Simulation summary

LDA gives wurtzite GaN containing 33.3 at.% gadolinium relative to total cations ((0001)-oriented film at -1% biaxial strain, single Ga32Gd16N48 special quasirandom structure, monodomain) (remark: the same calculation in r2SCAN+rVV10 missed its lab check) a d33,f along the film normal of 5.89 pm/V.

r2SCAN+rVV10//rev-vdW-DF2 predicts that the elementary step HCOOH* → COOH* + H* on Br-covered Mo(110) with 5.3 preadsorbed Br atoms per nm² (A = 1.12 nm²) (remark: not checked against measurements; the layer rearranges into a higher form than its reference, and a lower one may exist) has a reaction energy E_rxn, non-interacting separate adsorbates of -0.68 eV.

r2SCAN+rVV10 predicts that Er-substituted m-phase Hf0.5Zr0.5O2 (P21/c) with an Er cation fraction of 6.25% and a compensating O-vacancy fraction of 1.56% (0 GPa, Hf15Zr15Er2O63 quasirandom supercell, single configuration) (remark: not checked against measurements) has an energy relative to the polar orthorhombic Pca2_1 phase of -29.5 meV per formula unit.

HISS predicts that Cl on O's site in amorphous In-Ga-Zn oxide (In:Ga:Zn = 3:2:1) (at an O site originally bonded to Ga at 1.88 Å, Zn at 1.98 Å, In at 2.36 Å, In at 2.58 Å, Fermi level at the conduction band minimum, against ½Cl2 and ½O2) (remark: a learned potential made the glass; not checked against measurements; one site in one model; includes a lasting rearrangement of the glass) has an E_f (q = -1) of 2.69 eV.